Computed values

Nb2Zn3Ga (space group R-3m), hafnium atom occupying a niobium lattice site (Hf_Nb), 1 in every 8 substituted; rVV10; electronic density of states near the Fermi level (within about 0.4 eV) 0.498 states/eV per atom
(100)-oriented Rh2Pt surface (space group I4/mmm), 6.8 Å thick layer; WC; workfunction 4.58 eV